Task: estimate the r2SCAN result for Cu₂PbO₄ [I4₁/a].
Answer: volume 10.9 Å³ per atom

Q: What does r2SCAN give for Th₄Sr₂H₁₃ [Pmm2]?
A: The volume is 13.6 Å³ per atom.